{"compound": "NbSSe", "system": "isolated sheet, +1% biaxial strain in its plane", "method": "PW91", "remark": "doubtful", "E_vac − E_F [eV]": 5.94}
{"compound": "TaWSe4", "system": "sheet", "method": "r²SCAN", "E_vac − E_F [eV]": 5.45}
{"compound": "TaMoTe4", "system": "isolated sheet, +3% biaxial strain in its plane", "method": "GGA-PBE", "E_vac − E_F [eV]": 5.05}
{"compound": "InSbTe3", "system": "sheet", "method": "GGA-PBEsol", "E_vac − E_F [eV]": 5.09}
{"compound": "ReTe2", "system": "isolated sheet, on the lattice of WTe2", "method": "GGA-PBEsol", "E_vac − E_F [eV]": 3.71}
{"compound": "SnMoSe4", "system": "sheet, on the lattice of SnMoS4", "method": "r²SCAN", "E_vac − E_F [eV]": 5.27}
{"compound": "NbWS4", "system": "isolated sheet, -1% uniaxial strain in its plane, at right angles to a shortest lattice vector", "method": "GGA-PBE", "E_vac − E_F [eV]": 5.87}
{"compound": "CuO", "system": "isolated sheet", "method": "GGA-PBE", "E_vac − E_F [eV]": 5.01}
{"compound": "TiSSe", "system": "isolated sheet", "method": "GGA-PBE", "remark": "doubtful", "E_vac − E_F [eV]": 5.46}
{"compound": "VNI", "system": "isolated sheet, on the lattice of TaNI", "method": "GGA-PBEsol", "E_vac − E_F [eV]": 6.05}
{"compound": "Sc4COCl4", "system": "sheet, +3% biaxial strain in its plane", "method": "r²SCAN", "E_vac − E_F [eV]": 4.21}
{"compound": "GeBiGaTe4", "system": "isolated sheet", "method": "rev-vdW-DF2", "remark": "doubtful", "E_vac − E_F [eV]": 4.68}
{"compound": "WTiTe4", "system": "sheet", "method": "r²SCAN", "E_vac − E_F [eV]": 5.15}
{"compound": "PtMoSe4", "system": "isolated sheet", "method": "GGA-PBEsol", "E_vac − E_F [eV]": 4.73}
{"compound": "HfVS3Se", "system": "isolated sheet, on the lattice of HfSnS3Se", "method": "DFT-LDA", "remark": "doubtful", "E_vac − E_F [eV]": 5.97}
{"compound": "NbWTe4", "system": "isolated sheet", "method": "RPBE", "E_vac − E_F [eV]": 4.77}
{"compound": "CeLaTe6", "system": "isolated sheet, +1% biaxial strain in its plane", "method": "HSE", "remark": "doubtful: this k-mesh is coarse for a metal", "E_vac − E_F [eV]": 4.99}
{"compound": "HgGeTe2", "system": "sheet", "method": "r²SCAN+D3(BJ)", "remark": "doubtful", "E_vac − E_F [eV]": 5.16}
{"compound": "NbSe2", "system": "sheet", "method": "GGA-PBE", "E_vac − E_F [eV]": 5.52}
{"compound": "Cu2Sb2Se5", "system": "isolated sheet, +1% biaxial strain in its plane", "method": "vdW-DF-cx", "E_vac − E_F [eV]": 5.07}
{"compound": "Nb2Se3S", "system": "isolated sheet", "method": "GGA-PBE", "remark": "doubtful", "E_vac − E_F [eV]": 5.67}
{"compound": "LuLaTe6", "system": "isolated sheet", "method": "r²SCAN", "E_vac − E_F [eV]": 5.11}
{"compound": "NbWS2Te2", "system": "isolated sheet", "method": "GGA-PBEsol", "remark": "doubtful", "E_vac − E_F [eV]": 5.60}
{"compound": "H2MnO2", "system": "isolated sheet", "method": "GGA-PBEsol", "E_vac − E_F [eV]": 1.71}